DFT results

Task: estimate the r²SCAN+rVV10 result for Ag2CdSnTe4 (I-42m).
Answer: distance to the next valence band 0.00 eV

Task: estimate the r²SCAN result for K2Sb2(SO4)F6 (#14).
Answer: distance to the next valence band 0.00 eV

Q: What does r²SCAN+rVV10 give for Cs3AuSe2 (#167)?
A: The distance to the next valence band is 0.00 eV.

Q: What does r²SCAN give for CsLaO2 (P63/mmc)?
A: The distance to the next valence band is 0.00 eV.

Q: What does r²SCAN give for MoTeO6 (R-3)?
A: The distance to the next valence band is 0.00 eV.

Q: What does r²SCAN+rVV10 give for CaTe2 (#205)?
A: The distance to the next valence band is 0.00 eV.

Q: What does r²SCAN give for ZnAu2O4 (#141)?
A: The distance to the next valence band is 0.10 eV.

Q: What does r²SCAN give for HP2-SiS2 (P21/c)?
A: The distance to the next valence band is 0.00 eV.

Q: What does r²SCAN give for Cs2PtU3O12 (#166)?
A: The distance to the next valence band is 0.20 eV.

Q: What does r²SCAN+rVV10 give for NbI2F2 (#71)?
A: The distance to the next valence band is 0.09 eV.

Task: estimate the r²SCAN+rVV10 result for C16H11N3 (P-1).
Answer: distance to the next valence band 0.21 eV

Task: estimate the r²SCAN result for K2Cd2(SO4)3 (#19).
Answer: distance to the next valence band 0.00 eV